Simulation summary

- near-interface Si dangling bond with three C back-bonds at SiO2/4H-SiC(1-100), 0.2 Å into the 4H-SiC from interface 1, total charge 0, reaction: Si• + H2 → Si-H + H: LC-ωPBE (remark: one path at one site in one model; the same calculation in HSE06 missed its lab check) energy of the initial state relative to the neutral dangling bond alone and H2 in the gas 0.05 eV, reaction energy from separated reactants to separated products 0.57 eV